With PBEsol, we obtain for a neutral vacant yttrium site (8-fold site) in Y4Rh3Au (space group P4/mmm, #123) (32-atom supercell, elemental reference states) an E_f of 3.57 eV.